Simulation summary

With r2SCAN+U, we obtain for Ni3PdO6 (R3) (at 300 K) a frequency below which heat is carried in 100 nm grains (50%) of 117 cm-1 and a frequency below which heat is carried in 100 nm grains (90%) of 212 cm-1.
With DFT-r2SCAN, we obtain for CsDyMo₂O₈ (P2/c) (calculated at 600 K) a frequency below which heat is carried in 100 nm grains (50%) of 92 cm-1 and a frequency below which heat is carried in 100 nm grains (90%) of 806 cm-1.
With r2SCAN+U, we obtain for A-phase VO₂ (P4/ncc) (calculated at 300 K) a frequency below which heat is carried in 100 nm grains (50%) of 94 cm-1 and a frequency below which heat is carried in 100 nm grains (90%) of 337 cm-1.
Calculations on Ba₂Sc₂O₅ (P4/mmm) (calculated at 300 K) with DFT-r2SCAN yield a frequency below which heat is carried in 100 nm grains (50%) of 154 cm-1 and a frequency below which heat is carried in 100 nm grains (90%) of 395 cm-1.
Calculations on RhSbSe (P213) (at 300 K) with DFT-r2SCAN yield a frequency below which heat is carried in 100 nm grains (50%) of 83 cm-1 and a frequency below which heat is carried in 100 nm grains (90%) of 179 cm-1.
With r2SCAN+U, we obtain for ZnMnO3 (R-3) (at 300 K) a frequency below which heat is carried in 100 nm grains (50%) of 98 cm-1 and a frequency below which heat is carried in 100 nm grains (90%) of 266 cm-1.
Calculations on Ba₂LaFeO₆ (Fm-3m) (calculated at 300 K) with r2SCAN+U yield a frequency below which heat is carried in 100 nm grains (50%) of 114 cm-1 and a frequency below which heat is carried in 100 nm grains (90%) of 373 cm-1.
With r2SCAN+U, we obtain for MnTaO₄ (P-1) (calculated at 300 K) a frequency below which heat is carried in 100 nm grains (50%) of 88 cm-1 and a frequency below which heat is carried in 100 nm grains (90%) of 317 cm-1.
Calculations on Ca₅Ir₃O₁₂ (P-62m) (calculated at 600 K) with DFT-r2SCAN yield a frequency below which heat is carried in 100 nm grains (50%) of 110 cm-1 and a frequency below which heat is carried in 100 nm grains (90%) of 243 cm-1.
With DFT-r2SCAN, we obtain for Ca₂H₃Br (P-3m1) (calculated at 300 K) a frequency below which heat is carried in 100 nm grains (50%) of 84 cm-1 and a frequency below which heat is carried in 100 nm grains (90%) of 237 cm-1.
With r2SCAN+rVV10, we obtain for CsFe₂S₃ (Cmcm) (calculated at 300 K) a frequency below which heat is carried in 100 nm grains (50%) of 72 cm-1 and a frequency below which heat is carried in 100 nm grains (90%) of 179 cm-1.
Calculations on Ca₂MnN₃ (C2/c) (calculated at 600 K) with DFT-r2SCAN yield a frequency below which heat is carried in 100 nm grains (50%) of 100 cm-1 and a frequency below which heat is carried in 100 nm grains (90%) of 428 cm-1.
With r2SCAN+rVV10, we obtain for Rb3NaTh2S6 (C2/m) (at 300 K) a frequency below which heat is carried in 100 nm grains (50%) of 43 cm-1 and a frequency below which heat is carried in 100 nm grains (90%) of 100 cm-1.
Calculations on HfP2Se6 (R3) (at 300 K) with r2SCAN+rVV10 yield a frequency below which heat is carried in 100 nm grains (50%) of 36 cm-1 and a frequency below which heat is carried in 100 nm grains (90%) of 83 cm-1.
Calculations on Ca₄AsPO (I4mm) (calculated at 300 K) with DFT-r2SCAN yield a frequency below which heat is carried in 100 nm grains (50%) of 73 cm-1 and a frequency below which heat is carried in 100 nm grains (90%) of 343 cm-1.
Calculations on MgCoF₄ (I4₁md) (calculated at 600 K) with r2SCAN+U yield a frequency below which heat is carried in 100 nm grains (50%) of 104 cm-1 and a frequency below which heat is carried in 100 nm grains (90%) of 275 cm-1.
Calculations on MgZnMn2O6 (R3) (at 600 K) with r2SCAN+U yield a frequency below which heat is carried in 100 nm grains (50%) of 93 cm-1 and a frequency below which heat is carried in 100 nm grains (90%) of 303 cm-1.
Calculations on In3Si23 (Pm-3n) (at 300 K) with DFT-r2SCAN yield a frequency below which heat is carried in 100 nm grains (50%) of 204 cm-1 and a frequency below which heat is carried in 100 nm grains (90%) of 261 cm-1.
Calculations on Mg3HgSe4 (Pmn21) (at 300 K) with r2SCAN+rVV10 yield a frequency below which heat is carried in 100 nm grains (50%) of 63 cm-1 and a frequency below which heat is carried in 100 nm grains (90%) of 109 cm-1.
Calculations on FeCrV₄O₁₂ (C2) (calculated at 300 K) with r2SCAN+U yield a frequency below which heat is carried in 100 nm grains (50%) of 66 cm-1 and a frequency below which heat is carried in 100 nm grains (90%) of 183 cm-1.
Calculations on Mn₃Si₂Te₆ (P-31c) (calculated at 300 K) with r2SCAN+rVV10 yield a frequency below which heat is carried in 100 nm grains (50%) of 41 cm-1 and a frequency below which heat is carried in 100 nm grains (90%) of 88 cm-1.
Calculations on Sr4AsPBr2 (P2/m) (at 600 K) with r2SCAN+rVV10 yield a frequency below which heat is carried in 100 nm grains (50%) of 53 cm-1 and a frequency below which heat is carried in 100 nm grains (90%) of 139 cm-1.
With DFT-r2SCAN, we obtain for Cd₄Be₃Si₃O₁₂Te (P-43n) (calculated at 600 K) a frequency below which heat is carried in 100 nm grains (50%) of 45 cm-1 and a frequency below which heat is carried in 100 nm grains (90%) of 396 cm-1.
With r2SCAN+U, we obtain for MnHfO₃ (R-3) (calculated at 600 K) a frequency below which heat is carried in 100 nm grains (50%) of 67 cm-1 and a frequency below which heat is carried in 100 nm grains (90%) of 219 cm-1.